Simulation summary

When an In atom (bonded to 6 O; 3.66 Å from the defect) at interstitial H (charge -1; as H on metal; nearest metals In at 1.8 Å, In at 2.1 Å, Zn at 2.3 Å, In at 3.2 Å and In at 3.3 Å) in amorphous phase of In-Ga-Zn-O with 5:1:3 cation stoichiometry is calculated with HSE06 on r²SCAN geometries (remark: such values missed their lab check, which had only other elements; a learned potential made the glass; usually not the lowest form at this charge; includes a lasting rearrangement of the glass; the sign means little, as η is near 1), the ¹¹⁵In quadrupole coupling C_Q (eQV_zz/h) is 190 MHz.